First-principles data

Calculations on Zn substituting for Tl in Tl2MnSnTe4 (I-42m) (1 in 8) with r2SCAN+rVV10 (remark: not the ground state) yield a total spin magnetic moment of the cell of 19 Bohr magnetons and a maximum local spin moment of 4.508 Bohr magnetons.
Calculations on a neutral As-on-Ga antisite (site 2 of 5) in InGa5As4Sb2 (P3m1) (36-atom cell) with LDA (remark: doubtful) yield a total spin magnetic moment of the cell of 0.104 Bohr magnetons and a maximum local spin moment of 0.035 Bohr magnetons.
With LDA+U, we obtain for Li substituting for Ge in HfGeO4 (I41/a) (1 in 8) a total spin magnetic moment of the cell of 3 Bohr magnetons and a maximum local spin moment of 0.446 Bohr magnetons.
With rVV10, we obtain for titanium on the bismuth site in Bi2 Ge1 Te4 (R3̄m) (1 out of 8) a total spin magnetic moment of the cell of 1 Bohr magnetons and a maximum local spin moment of 0.865 Bohr magnetons.